Simulation summary

Formula & Space group & Case & Functional & Net spin moment of the cell [μB] & Largest spin moment on one atom [μB] \\
\hline
Li2MgMn3O8 & R-3m & neutral O vacancy defect (Vac_{O}) (next to 1 Li and 3 Mn), 28 atoms/cell & PBEsol & 18 & 2.779 \\